{"compound": "tetragonal Zr2Rh2SbAs", "space_group": "P-4m2", "method": "DFT-LDA", "remark": "doubtful: it includes the strain energy of another functional's geometry", "excess enthalpy over a mechanical mixture of F-43m ZrRhSb and F-43m ZrRhAs [meV/atom]": 21.18}
{"compound": "Zr4Rh4Sb3As", "space_group": "P-43m", "method": "DFT-LDA", "remark": "doubtful: it includes the strain energy of another functional's geometry", "excess enthalpy over a mechanical mixture of F-43m ZrRhSb and F-43m ZrRhAs [meV/atom]": 15.17}